{"formula": "HfTi2SiO8", "sg": "Cmm2", "xc": "PBEsol0", "computed band gap [eV]": 4.1}
{"formula": "TiLa2Te", "sg": "R-3m, #166", "xc": "hybrid DFT (HSE06)", "remark": "not the ground state", "computed band gap [eV]": 0.0}
{"formula": "Mo2V", "sg": "I4/mmm, #139", "xc": "hybrid DFT (HSE06)", "computed band gap [eV]": 0.0}
{"formula": "Rb2MgI3Cl", "sg": "Immm", "xc": "hybrid DFT (HSE06)", "computed band gap [eV]": 4.2}